According to PBEsol ΔSCF on r2SCAN+rVV10 geometries, a surface O atom (bonded to H and Si, and to Ga of the adsorbate; donating an H bond to O; level with the adsorbate-free surface's top heavy atom) beside the adsorbed product of the step O-GaMe2* + O3 → O-GaMe(CH2-OOOH)* (earlier: GaMe3 binds at O-H and loses Me as CH4) on α-cristobalite SiO2(101) with 4.9 Q³ silanols/nm² (areal coverage of 0.61 per square nanometer) (remark: its lab check passed, but had no case like this; the product may have lower forms) has an O 1s core-level binding energy (CLBE, from the surface's pre-adsorption vacuum level, aligned to one measured peak) of 539.18 eV and an oxygen 1s core-electron binding energy shift (ΔCEBE) from the same level in the substrate of 1.24 eV.

According to r2SCAN ΔSCF on r2SCAN+rVV10 geometries, a surface O atom (bonded to 2 Hf, and to C of the adsorbate; 0.9 Å below the adsorbate-free surface's top heavy atom) beside intact adsorbed MeCHO on OH-terminated m-HfO2(-111) (terminal OH: 2.3 nm⁻², bridging OH: 2.3 nm⁻²) (areal coverage of 0.76 per square nanometer) (remark: its lab check passed, but had no case like this; a bond of the surface opens) has an O 1s core-level binding energy (CLBE, from the surface's pre-adsorption vacuum level, aligned to one measured peak) of 536.35 eV, an oxygen 1s core-electron binding energy shift (ΔCEBE) from the same level in the substrate of 1.15 eV, an initial-state term of ΔEB(O 1s) relative to the substrate line of 0.70 eV and an O 1s XPS shift due to final-state effects, measured from the substrate's own peak of 0.45 eV.

At the HSE06 ΔSCF on r2SCAN+rVV10 geometries level, a surface O atom (bonded to H and 3 Al; donating an H bond to O; 0.1 Å below the adsorbate-free surface's top heavy atom) beside reacted HCOOH (split into CHO2 (on Al) and H (on O)) on clean (0001) face of Al2O3 in the alpha phase (areal coverage of 0.73 per square nanometer) (remark: other products may be lower) shows an O 1s core-level binding energy (CLBE, from the surface's pre-adsorption vacuum level, aligned to one measured peak) of 537.13 eV and an oxygen 1s core-electron binding energy shift (ΔCEBE) from the same level in the substrate of 1.90 eV.